Within DFT-LDA, Ti2NbN3 (C2/m) is found to have an atomic volume of 9.5 Å^3/atom.
In3Ga5N8 (P3m1) was studied in PET-OMAD-S+D3(BJ) (machine-learned potential), where its compression modulus equals 162 GPa.
Within MACE-MPA-0 (machine-learned potential), MgIn2SiO6 (P-6m2) is found to have a formation energy per atom of -2.06 eV per atom.
ScAg2Cd (Fm-3m) was studied in RPBE, where its D(E) averaged from about 0.2 eV below to about 0.2 eV above EF equals 0.695 states/eV per atom and its average band velocity magnitude at EF equals 4.901 10⁵ m/s.